DFT (LDA) predicts that W4S6TeSe [Pm] (remark: doubtful: it includes the strain energy of another functional's geometry) has an enthalpy of mixing ΔH_mix from the R3m end members W2S3Te and W2S3Se of -3.318 meV atom⁻¹.